- non-crystalline In-Ga oxide of metal composition In:Ga = 3:1, Ga atom (neighbours O at 1.82, 1.88 and 1.94 Å; H at 1.55 Å; nearest metal In at 2.75 Å; 1.55 Å from the defect) at interstitial H (charge -1; as H on metal; nearest metals Ga at 1.6 Å, In at 2.3 Å, In at 3.0 Å, Ga at 3.4 Å and In at 3.5 Å): LAK on r2SCAN geometries (remark: such values missed their lab check; a learned potential made the glass; usually not the lowest form at this charge; includes a lasting rearrangement of the glass) gallium-71 quadrupolar coupling C_Q -25.7 MHz, ηQ 0.53
- third transition state in the aqueous cleavage of the Ge-Ge bond of Ge(OH)2F-GeH3 (a cluster model of germanium) by HF2⁻, 3 further explicit waters, etchant at 1 mol/L, associative path; at this point: Ge-Ge breaks: ωB97M-V/SMD//B3LYP-D4 Wiberg bond order between the central Ge and the leaving Ge 0.09, charge of the central Ge in Knizia's intrinsic atomic orbital scheme 1.84 e, partial charge on the leaving germanium from intrinsic atomic orbital analysis -0.37 e